Computed values

Cs2H2As2O7 (space group C2/c) by r2SCAN shifted to the HSE06 gap -> refractive index at 589 nm nearly parallel to a* 1.60, index of refraction along b at a wavelength of 589 nm 1.64, principal refractive index at 589 nm (axis inclined 9° to c) 1.65